First-principles data

KAg$_3$S$_2$ (#12), ion: Ag, by: vacancy by the learned potential PET-MAD (on structures that it relaxed and DFT didn't) → vacancy-mediated Ag migration barrier (MLIP) 0.01 eV
BaMgSi (#129) by DFT (r2SCAN) → enthalpy of formation -0.48 eV per atom
ThCuAsP (P4/nmm), (102) surface by DFT (r2SCAN) (remark: on (102), with the saddle 0.46 eV below the gas) → energy barrier for dissociating gaseous NH$_3$ on the surface (r²SCAN) 0.00 eV
Hf$_2$IrPt$_5$ (#189) by DFT (r2SCAN) → enthalpy of formation -1.04 eV per atom
NaNi$_2$MnO$_6$ (#146) by r²SCAN+U → magnetic moment 0.40 μB/atom
Li$_2$PbF$_6$ (#162) by r²SCAN+rVV10 → enthalpy of formation -2.67 eV per atom
Ag$_3$PaTe$_4$ (#215) by r²SCAN+rVV10 → atomic volume 34.3 Å3/atom
LaThTc$_3$Os (#164) by DFT (PBE) → magnetic moment 0.00 μB/atom
BaZnSi (P4/nmm), (001) surface by DFT (PBE) → surface energy 0.19 J/m^2
Pm2SnI2 (R-3m) by optB86b-vdW → enthalpy of formation -1.16 eV per atom
−2%-strained Pt/Co$_3$/Cu$_1$ heterostructure by spin-polarised PBEsol → work function (WF) 4.64 eV
defect chalcopyrite CdGa$_2$Te$_4$ (#82) by hybrid DFT (HSE06) → theoretical bandgap energy 2.01 eV